DFT results

crystal, space group, functional, result
Gd₂IrPb, "P4/mmm, no. 123", r²SCAN, average QTAIM charge of Gd 1.41 e; average QTAIM charge of Ir -1.80 e; average QTAIM charge of Pb -1.01 e
Rb₃Pr₃P₄S₁₆, "P1̄, no. 2", r2SCAN+rVV10, average QTAIM charge of Rb 0.86 e; average QTAIM charge of Pr 1.98 e; average QTAIM charge of P 1.62 e; average QTAIM charge of S -0.94 e
CaTiSn(PO₄)₃, "R3c, no. 161", r2SCAN+U, average QTAIM charge of Ca 1.69 e; average QTAIM charge of Ti 2.18 e; average QTAIM charge of Sn 2.76 e; average QTAIM charge of P 3.91 e; average QTAIM charge of O -1.53 e
C4H10BaN8O6, P-1, r2SCAN+rVV10, average QTAIM charge of Ba 1.70 e; average QTAIM charge of C 1.45 e; average QTAIM charge of O -1.28 e; average QTAIM charge of N -0.64 e; average QTAIM charge of H 0.53 e